First-principles data

Within HSE06 hybrid DFT, W-site C (C_W) in 2H-tungsten diselenide is found to have a shortest C–Se separation, defect charge -2 of 1.96 Å and a distance of the C atom from the lattice site, charge -2 of 1.52 Å.
Within r2SCAN meta-GGA, an O atom (bonded to 2 Ga and 1 Zn; 3.85 Å from the defect) at an O vacancy holding two H (charge 0; as two H on metals; the missing O was bonded to 3 Ga; nearest metals Ga at 1.9 Å, Ga at 2.0 Å, Ga at 2.4 Å, Ga at 3.3 Å and Ga at 3.4 Å) in non-crystalline Ga-Zn oxide of metal composition Ga:Zn = 2:1 (remark: such values missed their lab check; a learned potential made the glass) is found to have a ¹⁷O quadrupole coupling constant (C_Q) of 4.41 MHz and a quadrupolar asymmetry of 0.83.
Within r2SCAN-D4//ωB97X-D3(BJ), the gas-phase dissociative ionization e⁻ + GaMe2(SH) → GaMe(SH) + CH3⁺ + 2 e⁻ (remark: not checked against measurements) is found to have a 0 K thermochemical limit for the reaction of 13.08 eV.
An O atom (bonded to 2 In and 2 Zn; 3.54 Å from the defect) at an O vacancy (charge 0; the missing O was bonded to 2 In and 1 Zn; nearest metals In at 1.6 Å, In at 1.7 Å, Zn at 2.2 Å, Ga at 3.2 Å and Zn at 3.3 Å) in reduced-density amorphous InGaZnO4 (ρ = 5.24 g cm⁻³) was studied in r2SCAN meta-GGA (remark: not checked against measurements; a learned potential made the glass; with the core hole its sign may differ), where its initial-state O 1s core-level binding energy shift relative to the O average in the defect-free film equals 0.43 eV and its initial-state O 1s core-level binding energy shift relative to the same atom in the defect-free structure equals -0.13 eV.
Within DFT (PBEsol), the band of the scissor of NH2 bonded to two Si (one mode per cell) at the reacting site before the step N-MoF5* + N2H4 → N-MoF4(NHNH2)* + HF (earlier: MoF6 binds at N-H and loses F as HF; one surface proton had also moved) on β-Si3N4(0001) with 6.0 NH2/nm² and 6.0 NH/nm² (1.5 nm² supercell) (remark: not checked against measurements; rough, from few k-points) is found to have an IR intensity per cell summed over both in-plane directions of 110 km/mol.
atomic O adsorbate/RhAl(110) (mixed Al/Rh termination) was studied in optB88-vdW//rev-vdW-DF2 (remark: the same calculation in rev-vdW-DF2 missed its lab check), where its reaction energy of formation from gaseous H2O and gaseous H2 equals -0.73 eV.
Within rev-vdW-DF2, CH3CH(CH2)NC adsorbed on the Ni(111) surface is found to have a nearest-neighbour C_ads–Ni_surf distance of 1.88 Å, a maximum C-N bond length within the adsorbate of 1.46 Å and a length of the longest C-C bond within the adsorbed species of 1.54 Å.
Within r2SCAN on r2SCAN+rVV10 geometries, the reaction Si-O + HCl → Si-Cl + H-O of one molecule with one Si-O bond in carbon-doped oxide (SiCOH) with one CH3 per Si (amorphous Si22C22O33H66 model) (for a single site chosen for its low-energy product, bond length 1.65 Å, the Si under attack bound to 3 O and 1 C and the departing O to 2 Si at 128° to that bond) (remark: the same calculation in r2SCAN+rVV10 missed its lab check on reaction energies; the glass is a bond-switching model) is found to have an energy change on reaction, starting from the free gas and the gas-free glass (negative when favoured) of -0.12 eV.